Computed values

Sr2TcO3N in Cmcm by r2SCAN => Tc quadrupolar coupling constant CQ (absolute value) 28.9 MHz, maximum technetium nuclear quadrupole resonance (NQR) frequency 4.74 MHz, principal component of the electric field gradient at the nitrogen site 3.23 ×10²¹ V/m², N quadrupolar asymmetry parameter ηQ 0.91, N quadrupolar coupling constant CQ (absolute value) 1.60 MHz, maximum nitrogen nuclear quadrupole resonance (NQR) frequency 1.56 MHz
Hf2Pd3Cu2 in C2/m by r2SCAN => occupation n_5d per Hf atom 3.0, normalized first moment of the occupied Hf 5d projected density of states about EF -3.02 eV, occupation n_4d per Pd atom 9.2, normalized first moment of the occupied Pd 4d projected density of states about EF -3.71 eV, occupation n_3d per Cu atom 9.7, normalized first moment of the occupied Cu 3d projected density of states about EF -3.32 eV